Calculated properties

## Nb-substituted 2H-WS2 (P63/mmc, 3.12% of W replaced, N_Nb = 5.7×10²⁰ cm⁻³), layered bulk, periodic dopants (q = 0), undoped r2SCAN+rVV10 cell, w/o SOC
LAK on r2SCAN+rVV10 geometries results
remark: the same calculation in HSE06 missed its lab check
rigid-band c-axis hole optical mass of the dopant-free host at the same carrier concentration: 0.882 m₀
optical effective mass perpendicular to the c axis of the undoped host in the rigid-band approximation at the same hole concentration: 0.690 m₀

## P-4m2 phase of Si3Ge in which gallium substitutes for 4.17% of the silicon atoms (1.5×10²¹ dopants per cm³), ordered alloy, periodic array of neutral dopants, site beside 2 Si and 2 Ge, at the undoped r2SCAN lattice, site symmetry mm2, no spin-orbit coupling
r2SCAN results
remark: the same calculation in HSE06 missed its lab check; another form is close in energy, and other methods may prefer it
rigid-band c-axis hole optical mass of the dopant-free host at the same carrier concentration: 0.374 m₀
optical effective mass perpendicular to the c axis of the undoped host in the rigid-band approximation at the same hole concentration: 0.373 m₀